DFT results

Compound  Symmetry  System  measured  Method  Remark  Result
TlSe-type InGaTe2  -  +3% strain applied along the [100] axis  -  HSE  -  calculated band-gap energy 0.28 eV
carbon diselenide (CSe2)  P42/mnm  -  -  r²SCAN+D3(BJ)  -  calculated smallest valence-to-conduction band gap at the same k-point 2.619 eV
RuRe3  P21/m  -  -  GGA-PBEsol  -  formation energy per atom 0.06 eV atom⁻¹
Y2Ni3ZnGe4  P-4m2  P = 8 GPa  -  DFT-LDA  -  average DOS within approximately ±0.2 eV of the Fermi level 0.346 states/eV per atom
Sr2RuZnO6  I4/m  -  -  HISS  -  G_VRH 67.60 GPa; modulus of elasticity (Hill average) 177.3 GPa; elastic constant C11 253.2 GPa; elastic constant C12 87.27 GPa; elastic constant C13 127.4 GPa; elastic constant C33 223.5 GPa
Bi3SbSeTe5  R3m  (0001) in-plane biaxial strain of +1%  -  PET-OMat-S+D3(BJ) (machine-learned potential)  -  atomic volume 32.7 Å^3/atom
Zr2NiGa  P4/mmm  -  -  GGA-PBEsol  -  average DOS within approximately ±0.2 eV of the Fermi level 0.873 states/eV per atom; average electron speed at the Fermi level 2.957 10⁵ m/s
L12 VCo3  -  (111) biaxial strain, ε∥ = +3%, ε⊥ = 0  -  MEAM (force field)  -  strain energy Es 24.45 meV atom⁻¹; mean in-plane normal stress in the tension-positive convention 10.83 GPa
Ta2SiGe  Pmc21  -  -  GGA-PBEsol  -  average DOS within approximately ±0.2 eV of the Fermi level 0.717 states/eV per atom
C6H3Cl3  C2/c  -  -  r²SCAN+D3(BJ)  -  hole effective mass mh* harmonically averaged over directions 1.952 mₑ
AlGa3AsSb3  P3m1  -2% biaxial strain in the (0001) plane  -  GGA-PBEsol  -  atomic volume 26.4 Å^3/atom
B2PAs  I-42d  -  -  GGA-PBEsol  -  bulk elastic modulus 155 GPa
POF  P21  +3.6% uniaxial strain along [001]  -  HSE06+D3  -  atomic volume 17.1 Å^3/atom
Na2ThSb2  P-3m1  -  -  r²SCAN  -  electron effective mass 0.64 mₑ
niobium mononitride (NbN)  Cmcm  using the MoN cell parameters  -  r²SCAN  -  average nearest-neighbor distance 2.177 Å; Nb-site bond length averaged over the 6 nearest neighbours 2.178 Å
Co4Pd4Ni  I4/mmm  -  -  EAM (force field)  -  min. optical phonon freq. at Γ (imag. as negative) 110.7 cm^-1
MnNiTe2O8  P-3m1  using the MnNiSe2O8 cell parameters  -  MS2  doubtful: the run may have ended in a false, metastable or unconverged electronic or spin state  average DOS within approximately ±0.4 eV of the Fermi level 0.632 states/eV per atom; degree of spin polarisation around EF -1.38 %; largest atomic spin magnetic moment 2.507 μ_B
Y2Hf3NbRh6  I4mm  -  -  PET-OMat-S (machine-learned potential)  -  min. optical phonon freq. at Γ (imag. as negative) 49.10 cm^-1
SrPdTl  P-62m  -  -  HSE  -  calculated band-gap energy 0.00 eV
In2Ga5PSb6  R3m  -  -  GGA-PBEsol  -  atomic volume 29.0 Å^3/atom
3R-copper indium oxide  -  -  -  SevenNet-l3i5+D3(BJ) (machine-learned potential)  -  min. optical phonon freq. at Γ (imag. as negative) 120.3 cm^-1
Pt2Al  Pmma  (100) in-plane biaxial strain of -3%  -  MEAM (force field)  -  atomic volume 14.2 Å^3/atom
GaSe  I4/mmm  -  GaSe (phase not stated): formation enthalpy = -38.5 kcal/mol (298 K)  PBEsol+D3(BJ)  -  formation energy per atom -0.44 eV atom⁻¹
Rh10SnGe5  Pm  +3% biaxial strain in the (001) plane  -  r²SCAN  -  longest Sn bond length in the first coordination shell 3.280 Å; strain perpendicular to the (001) plane -3.385 %